Simulation summary

Calculations on the (10-14) facet of ZrNb₃(PO₄)₆ in R3, rhombohedral (outermost layer O, subsurface 3 O, from the bulk band edges) with HSE06 yield an ionization energy of 7.08 eV. Calculations on the (100) surface of Ba2ZnAsN in P21/m (ending in BaN over Ba, from the bulk band edges) with r2SCAN+rVV10 yield an ionization energy of 2.06 eV. With HSE06, we obtain for the (101) facet of chalcopyrite MgSnP₂ (outermost layer half a layer of P, subsurface Mg, P and Sn, from the bulk band edges) an ionization energy of 5.23 eV. With HSE06, we obtain for the (100) facet of tetragonal AgTaO₃ (outermost layer O, subsurface AgTaO, from the bulk band edges) an ionization energy of 7.19 eV. Calculations on the (100) facet of Ba₂MgMoO₆ in Fm-3m, cubic (outermost layer half a layer of Ba, subsurface O, from the bulk band edges) with r²SCAN yield an ionization energy of 4.26 eV. With r²SCAN, we obtain for the (01-12) facet of rhombohedral GaF₃ (outermost layer half a layer of F, subsurface F and Ga, from the bulk band edges) an ionization energy of 12.11 eV. Calculations on the (100) facet of KBrO₄ in Pnma, orthorhombic (outermost layer O, subsurface K, from the bulk band edges) with HSE06 yield an ionization energy of 8.44 eV. Calculations on the (100) surface of Na5MnO4 in Pmn21 (ending in NaMnO2 over Na, from the bulk band edges) with HSE06 yield an ionization energy of 4.51 eV. Calculations on the (10-10) facet of Bi₃(TeO₆)(BO₃) in P6₃, hexagonal (outermost layer 2 O, subsurface O, from the bulk band edges) with r²SCAN yield an ionization energy of 6.91 eV. Calculations on the (010) facet of Sb₆O₇(SO₄)₂ in Ccc2, orthorhombic (outermost layer O, subsurface Sb, from the bulk band edges) with r²SCAN yield an ionization energy of 6.77 eV. With r²SCAN, we obtain for the (100) surface of tetragonal CaTiO3 in I4/mcm (ending in O over CaTiO, from the bulk band edges) an ionization energy of 6.59 eV. With r²SCAN, we obtain for the (131) facet of Ba₅SrO₆ in C2/m, monoclinic (outermost layer Ba₅SrO₆, subsurface Ba₅SrO₆, from the bulk band edges) an ionization energy of 3.39 eV. With r2SCAN+U, we obtain for the (010) facet of columbite CoNb₂O₆ (outermost layer 6 O, subsurface Co, from the bulk band edges) an ionization energy of 7.50 eV. Calculations on the (11-20) facet of hexagonal Ga₂S₃ (outermost layer Ga₅S₉, subsurface Ga, from the bulk band edges) with HSE06 yield an ionization energy of 7.01 eV. Calculations on the (11-3) facet of double perovskite La₂ZnIrO₆ (outermost layer O, subsurface 3 O, from the bulk band edges) with HSE06 yield an ionization energy of 5.53 eV. With HSE06, we obtain for the (010) facet of NaHSO₄·H₂O in Cc, monoclinic (outermost layer HO, subsurface H, from the bulk band edges) an ionization energy of 8.67 eV. Calculations on the (001) facet of Na₄MgGe₂Se₆ in C2, monoclinic (outermost layer half a layer of Na, subsurface Se, from the bulk band edges) with r²SCAN yield an ionization energy of 3.80 eV. With HSE06, we obtain for the (010) surface of Cd(H2PO3)2·H2O in P-1 (ending in H over O, from the bulk band edges) an ionization energy of 8.93 eV. With r2SCAN+U, we obtain for the (111) facet of AlWO₄ in Cmmm, orthorhombic (outermost layer 2 O, subsurface AlW, from the bulk band edges) an ionization energy of 5.81 eV. Calculations on the (001) facet of MgCdZn₂O₄ in I-42m, tetragonal (outermost layer half a layer of Zn, subsurface 2 O, from the bulk band edges) with HSE06 yield an ionization energy of 6.43 eV. With HSE06, we obtain for the (110) facet of MgBeSn₂As₄ in I-4, tetragonal (outermost layer BeSnAs₂, subsurface As, from the bulk band edges) an ionization energy of 5.54 eV. With r²SCAN, we obtain for the (112) facet of ordered Ge₀.₅Si₀.₅O₂ in I-4, tetragonal (outermost layer O, subsurface GeSi, from the bulk band edges) an ionization energy of 8.93 eV. With HSE06, we obtain for the (10-12) facet of NiAs₂O₆ in P-31m, trigonal (outermost layer O, subsurface As, from the bulk band edges) an ionization energy of 9.10 eV. Calculations on the (100) facet of ordered Cd₀.₂₅Zn₀.₇₅S in P-43m, cubic (outermost layer half a layer of Zn, subsurface 2 S, from the bulk band edges) with r²SCAN yield an ionization energy of 5.91 eV.